DFT results

When AM-1 (Na2TiSi4O11·2H2O) is calculated with r2SCAN meta-GGA, the energy above hull is 11 meV/atom, the cohesive energy is 5.46 eV/atom and the density is 2.41 g/cm³. We ran r2SCAN meta-GGA on La2Ru2Zn2C (C2/m, No. 12) and found that its reflectance (450 nm) is 53 %, its reflectance (550 nm) is 53 %, its reflectance (633 nm) is 53 % and its reflectance (650 nm) is 53 %. When Ca2ScRh5Ge2 (P4/mbm, No. 127) is calculated with r2SCAN meta-GGA, the interband ε2 (3 eV) is 8.5 and the interband ε2 (5 eV) is 8.5. When Ca8RhAu2 (C2/m, No. 12) is calculated with r2SCAN meta-GGA, the elastic constant (C46) is 0.5 GPa. We ran r²SCAN+rVV10 on NbBi (Pmma) and found that its electrons per atom (filled shells, Nb 4d) is 4.3, its band centre from the Fermi level (filled shells, Nb 4d) is -2.09 eV, its electrons per atom (filled shells, Bi 6s) is 1.8, its band centre from the Fermi level (filled shells, Bi 6s) is -10.90 eV, its electrons per atom (filled shells, Bi 6p) is 3.2 and its band centre from the Fermi level (filled shells, Bi 6p) is -2.83 eV. When Ag2Cr2VS6 (C2/m, No. 12) is calculated with r2SCAN meta-GGA, the hole mass (along b) is 1.8 m_e, the hole mass (at 13° from c) is 2.2 m_e and the hole mass (at 13° from the normal to the bc plane) is 4.6 m_e. When CuZnF4 (C2/c, No. 15) is calculated with HSE06 hybrid DFT, the computed least direct gap is 5.40 eV. When NiAl6Ge2 (P-62m, No. 189) is calculated with r2SCAN meta-GGA (remark: elastically unstable), the elastic constant (C11) is 113 GPa, the elastic constant (C12) is 129 GPa, the elastic constant (C13) is 46.2 GPa, the elastic constant (C33) is 159 GPa and the elastic constant (C44) is 34.2 GPa. When Hf8C5N3 (R-3m, No. 166) is calculated with r2SCAN meta-GGA, the wavelength (dip in reflectance) is 550 nm and the reflectance (dip in reflectance) is 21 %. When C5H6N2S (C2/c, No. 15) is calculated with r²SCAN+rVV10 shifted to the HSE06 gap, the refractive index at long wavelengths is 1.94, the electronic permittivity is 3.74, the refractive index at 589 nm is 2.04, the birefringence at long wavelengths is 0.396, the birefringence at 589 nm is 0.515 and the Abbe number is 11. We ran r²SCAN shifted to the HSE06 gap with spin–orbit coupling on LaIrF6 (P-31c, No. 163) and found that its onset of direct absorption at 1 per μm is 4.32 eV, its computed onset above band gap is 0.01 eV, its onset of direct absorption at 10 per μm is 7.29 eV, its direct absorption at 589 nm is 0.00 per μm and its efficiency of an ideal solar cell 0.5 μm thick by direct absorption is 0.0 %. When Mn2CoGaN (C2/m, No. 12) is calculated with r2SCAN meta-GGA, the net moment is 0.00 μB/atom.